Simulation summary

Within GGA-PBEsol, a neutral vacancy on the Be sublattice in BeCu2Cl4 in I-42m, No. 121 (35-atom supercell, elemental reference states) is found to have a formation energy of 2.98 eV.
Within HSE, a (001) slab of Ba2NbN3 in C2/c, No. 15 (13.1 Å thick) is found to have a calculated VBM–CBM gap of 2.85 eV.
A (100) slab of Zr2PtSi2 in P4/mbm, No. 127 (6.3 Å thick) was studied in r²SCAN, where its conduction band minimum below the vacuum level equals 3.65 eV.
A neutral vacancy on the O sublattice in NaTlO2 in P63/mmc, No. 194 (32-atom supercell, elemental reference states) was studied in HSE (remark: doubtful: it includes the strain energy of another functional's geometry), where its formation energy equals 2.37 eV.